DFT results

* half-Heusler LuPdSb (F-43m): DFT-r2SCAN net moment 0.00 μB per atom
* MnZn2As2 (P-4m2, #115): DFT-r2SCAN net moment 0.00 μB per atom